Formula; Symmetry; Case; Method; Result; experiment
ZrMoSe4; P-6m2; -; r2SCAN+rVV10; "density 6.059 g/cm^3; ⟨d_NN⟩ 2.617 angstrom; a 3.499 angstrom; c lattice constant 13.00 angstrom; average nearest-neighbor distance at the 6-coordinate Zr site 2.660 angstrom"; -
PbZr₃Ba₄O₁₂; Im-3m, No. 229; -; DFT (r2SCAN); mean atomic volume 15.1 Å³ per atom; -
Cu₄PtCa; P-6m2, No. 187; -; DFT (r2SCAN); "density 8.816 g/cm^3; ⟨d_NN⟩ 2.572 angstrom; a 5.071 angstrom; c lattice constant 4.139 angstrom; average nearest-neighbor distance at the 18-coordinate Ca site 3.158 angstrom"; -
InGa5P6; P3m1; -; DFT (PBEsol); mean atomic volume 20.9 Å³ per atom; -
Al₆AsP₂Sb₃; C2/m, No. 12; -; DFT (PBEsol); bulk modulus K 81 GPa; -
ZrPtGe; F-43m; -; DFT (r2SCAN); enthalpy of formation -1.14 eV per atom; -
Al₂GaLuSe₆; R3m, No. 160; -; DFT-LDA; calculated minimum direct energy gap 0.560 eV; -
Al₂RuNb; P4/mmm, No. 123; -; MACE-MPA-0 (machine-learned potential); mean atomic volume 15.1 Å³ per atom; -
LaLuO3; Pmn21; -; DFT (PBEsol); bulk modulus K 135 GPa; -
Be2Si2P3Sb; C2; -; TASK; directional harmonic mean hole mass ⟨1/m_h*⟩⁻¹ 0.292 m0; -
AgMgP; P4/nmm, No. 129; -; PET-MAD-S 1.6 (machine-learned potential); mean atomic volume 17.6 Å³ per atom; -
TlNaFr₂F₆; Fm-3m, No. 225; -; PET-MAD-S 1.6 (machine-learned potential); "Voigt–Reuss–Hill shear modulus 21.93 GPa; isotropic Young's modulus in the Voigt–Reuss–Hill (VRH) scheme 56.81 GPa; second-order elastic constant C11 71.88 GPa; second-order elastic constant C12 33.39 GPa; second-order elastic constant C44 23.93 GPa; Voigt-Reuss-Hill Poisson ratio ν_VRH 0.295"; -
K6OTe2; Fm-3m; -; hybrid DFT (HSE06); calculated energy band gap 2.10 eV; -
Mg₃STe₂; Imm2, No. 44; -; PET-MAD-S 1.6 (machine-learned potential); mean atomic volume 29.5 Å³ per atom; -
V₂Sn₂CGe₃; Pmm2, No. 25; at the lattice parameters of Sn₂Si₂CGe₃; AM05; net spin moment 0.12 μB/atom; -
beta-cristobalite AlPO₄; F-43m, No. 216; -; HSE06+BSE; "binding energy E_b of the lowest-energy direct exciton 1.562 eV; BSE refractive index at 589 nm 1.502"; AlPO4 (berlinite, P3121): refractive index 1.524 (at 589 nm)